Computed values

With HISS, we obtain for Mo_Ga^× in MoCoGa (I4mm, No. 107) (supercell of 27 atoms) a density of states within about 0.4 eV of the Fermi energy of 0.310 states/eV per atom, a spin polarization around the Fermi energy of -28.45 % and a largest atomic spin magnetic moment of 1.802 Bohr magnetons.
With HSEsol, we obtain for γ-MoC (P-6m2, No. 187) a density of states within about 0.4 eV of the Fermi energy of 0.162 states/eV per atom.
With HSE03, we obtain for HfCrAs (P-62m, No. 189) a density of states within about 0.4 eV of the Fermi energy of 0.498 states/eV per atom.
With WC, we obtain for Al_In in Mg2Rh3In (P4/mmm, No. 123) (1/4 substitution) a density of states within about 0.4 eV of the Fermi energy of 0.491 states/eV per atom.
Calculations on Mg3HfCo8 (P3m1, No. 156) with r2SCAN yield a density of states within about 0.4 eV of the Fermi energy of 0.822 states/eV per atom, a spin polarization around the Fermi energy of -54.90 % and a largest atomic spin magnetic moment of 1.859 Bohr magnetons.
Calculations on Cd_Zn in VNi2Zn (P4/mmm, No. 123) (1/8 substitution) with PBEsol yield a density of states within about 0.4 eV of the Fermi energy of 0.724 states/eV per atom.
With TASK, we obtain for Ti_Si in linzhiite (FeSi2) (1/16 substitution) a density of states within about 0.4 eV of the Fermi energy of 0.372 states/eV per atom.
Calculations on a neutral Sn vacancy (site 2 of 3) in Sr2Ir3AgSn4 (P-4m2) (30-atom cell) with HISS yield a density of states within about 0.4 eV of the Fermi energy of 0.481 states/eV per atom.
With r2SCAN, we obtain for V_S^× in Pd3In2S2 (R-3m, No. 166) (supercell of 28 atoms) a density of states within about 0.4 eV of the Fermi energy of 0.433 states/eV per atom.
With r2SCAN, we obtain for Be_In in fluorite-type AuIn2 (1/16 substitution) (remark: doubtful) a density of states within about 0.4 eV of the Fermi energy of 0.289 states/eV per atom.
Calculations on Sn_Pt in L11 PtCu (25% Sn substitution) with MS-B86bl yield a density of states within about 0.4 eV of the Fermi energy of 0.318 states/eV per atom.
Calculations on La6PtSe3S2 (P-1, No. 2) with r2SCAN yield a density of states within about 0.4 eV of the Fermi energy of 0.589 states/eV per atom.
With HSE06, we obtain for Sr2Au4Al3Ge (P-4m2, No. 115) a density of states within about 0.4 eV of the Fermi energy of 0.349 states/eV per atom.
With r2SCAN, we obtain for Ti4Mo3 (C2/m, No. 12) a density of states within about 0.4 eV of the Fermi energy of 1.393 states/eV per atom.
With optB88-vdW, we obtain for HfTiCu3 (P4/nmm, No. 129) a density of states within about 0.4 eV of the Fermi energy of 0.514 states/eV per atom.
With vdW-DF3-opt1, we obtain for Bi_Pt (site 3 of 3) in Pt3Al (P4/mbm, No. 127) (1/24 substitution) a density of states within about 0.4 eV of the Fermi energy of 0.436 states/eV per atom.